Simulation summary

Crystal & Space group & System & Theory & Remark & Net moment [μB per atom] \\
\hline
CoNi5O8 & F-43m & -2% biaxial strain parallel to (111) & PBEsol & doubtful & 0.07 \\
Gd2Rh3Al & R-3m & at 5 GPa & rVV10+U & - & 2.38 \\
Ba2VO3H & Immm & at 3 GPa & PBEsol & doubtful: it relaxed to a cell whose proportions differ from the given one's by over 8% & 0.00 \\
FeCoPtAu5 & Pmm2 & - & HSE06 & - & 0.75 \\
CrTi5MoN7 & R3m & constrained to the CrTi5HfN7 lattice & r²SCAN & - & 0.17 \\
UCo5Si3 & P4/mmm & +0.75% biaxial strain parallel to (001) & PBEsol & - & 0.60 \\
FeCoPd6 & P4/mmm & -1.5% biaxial strain parallel to (001) & HSE06 & - & 0.98 \\
Ru4CoAu4 & I4/mmm & -3.6% biaxial strain parallel to (100) & LDA (VWN) & - & 0.28 \\